Simulation summary

Q: What does r2SCAN+rVV10 give for C26H10F2N4Se2 [P-1]?
A: The pressure derivative of the band gap is -11.3 meV/GPa, the calculated volume deformation potential of the band gap aV is 0.15 eV, the calculated derivative of the smallest direct gap with respect to ln V is -0.10 eV and the bulk modulus is 13.4 GPa.

Q: What does r2SCAN+U give for Sr2CrO3Cl [P4/nmm]?
A: The magnetic moment per atom is 0.00 μ_B/atom.

Q: What does r2SCAN+rVV10 give for K2TlDyI6 [R3]?
A: The ΔHf is -1.44 eV per atom.

Task: estimate the r2SCAN+U result for NiAsO3 [P1].
Answer: avg. Bader charge (Ni) 1.37 e, avg. Bader charge (As) 2.31 e and avg. Bader charge (O) -1.23 e

Task: estimate the r²SCAN result for Hf2ZrPdCu2Al3 [Amm2].
Answer: Zr NQCC (absolute value) 32.8 MHz, highest NQR transition frequency for Zr 9.50 MHz, electric field gradient (EFG) Vzz at palladium nuclei -5.39 ×10²¹ V/m², η of the EFG at Pd 0.17, Pd NQCC (absolute value) 86.0 MHz and highest NQR transition frequency for Pd 25.6 MHz

Task: estimate the r2SCAN with spin–orbit coupling result for MnSn2O6 [P42/mnm].
Answer: magnetocrystalline anisotropy K -0.14 MJ/m³, magnetocrystalline energy -0.088 meV per magnetic atom and total spin magnetisation (μ₀M_spin) 0.35 T

Task: estimate the r2SCAN+rVV10 result for Sr5Se7 [P-1].
Answer: electron effective mass at 20° from [1−11] 0.73 m_e, electron effective mass at 23° from the b axis 3.0 m_e and me* (31° from a*) 5.1 m_e

Task: estimate the r²SCAN result for CaSn2O5 [Cmcm].
Answer: electron effective mass me* along the c direction 0.28 m_e, electron effective mass me* along the a direction 0.29 m_e and effective electron mass in the b direction 0.36 m_e

Q: What does HSE give for Sn3Se2S [Immm]?
A: The calculated energy band gap is 0.00 eV.

Task: estimate the r²SCAN result for ScRuAl [Imma].
Answer: resistivity × MFP, worst axis 25.0 ×10⁻¹⁶ Ω m²

Task: estimate the r²SCAN result for TiTa2Mn [P4/mmm].
Answer: dNN(Ta–Mn) 2.64 Å and dNN(Ti–Ta) 2.85 Å

Q: What does r²SCAN give for SrPt2GaSi [P4/nmm]?
A: The average Bader volume of Sr is 17.3 Å³, the average Bader volume of Pt is 25.0 Å³, the average Bader volume of Ga is 15.1 Å³ and the average Bader volume of Si is 12.7 Å³.

Q: What does r2SCAN shifted to the HSE06 gap give for BiGaO2S [P4mm]?
A: The long-wavelength index of refraction is 2.47, the high-frequency relative permittivity is 6.12, the 589 nm refractive index is 2.59, the zero-frequency electronic birefringence Δn(0) is 0.126, the birefringence Δn at 589 nm is 0.162 and the direct optical absorption onset E_onset at 1 μm⁻¹ is 3.71 eV.

Q: What does r2SCAN+rVV10 give for ScPaSe4 [C2/m]?
A: The electron occupation of the 3d subshell per scandium atom is 1.6, the electron occupation of the 6d subshell per protactinium atom is 2.8, the electron occupation of the 5f subshell per protactinium atom is 1.6, the barycentre of the filled part of the Pa 5f band referenced to the valence band edge Ev is -1.29 eV, the electron occupation of the 4p subshell per selenium atom is 4.4 and the barycentre of the filled part of the Se 4p band referenced to the valence band edge Ev is -2.01 eV.

Task: estimate the r²SCAN result for La3Si5 [Cmcm].
Answer: bare conduction-electron plasma energy Ep 2.91 eV, smallest principal value of unscreened ħω_p 2.50 eV, lowest plasmon frequency 13.93 eV, percentage of solar radiation absorbed by an opaque slab 47 %, visible light transmittance of a 10 nm film 27 % and width of the hyperbolic region 0.00 eV

Task: estimate the r²SCAN result for HfV6Ge6 [P6/mmm].
Answer: DOS(EF) (with SOC) 0.41 per eV per atom